Computed values

SevenNet-l3i5 (machine-learned potential) gives Ti2Fe4SnC (P4/mmm) (at 10 GPa) (remark: doubtful: it relaxed to a cell whose proportions differ from the given one's by over 8%) a lowest optical phonon frequency at Γ (imaginary shown as negative) of -287.3 cm^-1.
PBE gives fluorite-type cobalt disilicide a lowest optical phonon frequency at Γ (imaginary shown as negative) of 324.6 cm^-1.
PET-MAD-S 1.6 (machine-learned potential) predicts that KScO2 (R-3m) (-1.5% uniaxial strain along [1-100]) has a lowest optical phonon frequency at Γ (imaginary shown as negative) of 122.4 cm^-1.
PBE+D3(BJ) gives Pd3P2S8 (P-3m1) (-1.5% biaxial strain in the (0001) plane, other dimensions held) a lowest optical phonon frequency at Γ (imaginary shown as negative) of 79.55 cm^-1, a ⟨ε∞⟩ of 7.563 and a long-wavelength refractive index n∞ averaged over polarisation directions of 2.750.
PET-OMAD-S+D3(BJ) (machine-learned potential) predicts that hexagonal InGaTe₂ (P6₃mc) has a lowest optical phonon frequency at Γ (imaginary shown as negative) of 22.41 cm^-1.
PET-OMat-S (machine-learned potential) gives YAlN2 (P4/mmm) a lowest optical phonon frequency at Γ (imaginary shown as negative) of -289.4 cm^-1.
PBEsol predicts that rhombohedral MgCdSSe (R3m) (-2.4% uniaxial strain along [0001]) has a lowest optical phonon frequency at Γ (imaginary shown as negative) of 45.57 cm^-1.
PBE predicts that hexagonal silicon carbide (P6₃/mmc) (-2% uniaxial strain along [11-20]) has a lowest optical phonon frequency at Γ (imaginary shown as negative) of 151.8 cm^-1.
PBE gives rhombohedral Na₂TaNbO₆ (R3) (+1.5% biaxial strain in the (0001) plane) a lowest optical phonon frequency at Γ (imaginary shown as negative) of 134.8 cm^-1.
PBEsol predicts that cubic CsRbPtCl₆ (F4̄3m) has a lowest optical phonon frequency at Γ (imaginary shown as negative) of 49.51 cm^-1.
PET-OMAD-S+D3(BJ) (machine-learned potential) gives trigonal MgZn₂S₂Se (P3m1) a lowest optical phonon frequency at Γ (imaginary shown as negative) of 51.83 cm^-1.
PBEsol predicts that orthorhombic InAlPAs (Pmm2) has a lowest optical phonon frequency at Γ (imaginary shown as negative) of 76.13 cm^-1.
PBEsol gives YLuO3 (R32) a lowest optical phonon frequency at Γ (imaginary shown as negative) of 131.8 cm^-1, a ⟨ε∞⟩ of 4.285, a long-wavelength refractive index n∞ averaged over polarisation directions of 2.070 and a birefringence Δn (ne − no) of -0.062.
PET-MAD-S 1.6 (machine-learned potential) predicts that CsCl-type PdIn (+1% biaxial strain in the (001) plane) has a lowest optical phonon frequency at Γ (imaginary shown as negative) of 129.1 cm^-1.
PET-OMAD-S (machine-learned potential) gives rhombohedral Hf₃Sn₃N₈ (R3̄m) a lowest optical phonon frequency at Γ (imaginary shown as negative) of 64.40 cm^-1.
EAM (force field) gives rhombohedral CuCoNi₂ (R3̄m) a lowest optical phonon frequency at Γ (imaginary shown as negative) of 94.11 cm^-1.
SevenNet-l3i5 (machine-learned potential) gives orthorhombic Si₃CO₈ (Cmmm) (remark: doubtful: it relaxed to a cell whose proportions differ from the given one's by over 8%) a lowest optical phonon frequency at Γ (imaginary shown as negative) of -403.6 cm^-1.
LDA predicts that a sheet of GaP has a lowest optical phonon frequency at Γ (imaginary shown as negative) of -103.7 cm^-1.
PBE+D3 predicts that Bi4Sn (I4/mmm) has a lowest optical phonon frequency at Γ (imaginary shown as negative) of 27.01 cm^-1.
PBEsol predicts that orthorhombic SnPb₂S₃ (Immm) (+4.5% biaxial strain in the (001) plane, other dimensions held) has a lowest optical phonon frequency at Γ (imaginary shown as negative) of -109.0 cm^-1.
PBEsol predicts that Hg2SeTe (R3m) (on the lattice of Cd2SeTe) has a lowest optical phonon frequency at Γ (imaginary shown as negative) of 17.05 cm^-1.
LDA predicts that CuAu-I GaAlAs₂ has a lowest optical phonon frequency at Γ (imaginary shown as negative) of 85.07 cm^-1.
PET-MAD-S 1.6 (machine-learned potential) predicts that SbAlNP (R3m) (on the lattice of GaAlNP) has a lowest optical phonon frequency at Γ (imaginary shown as negative) of 84.34 cm^-1.
EAM (force field) predicts that tetragonal TiMo₂ (I4/mmm) has a lowest optical phonon frequency at Γ (imaginary shown as negative) of 177.9 cm^-1.